Computed values

Task: estimate the DFT (PBE) result for Rb2Mg2SbBi in P4mm, no. 99.
Answer: computed E_g^dir 0.707 eV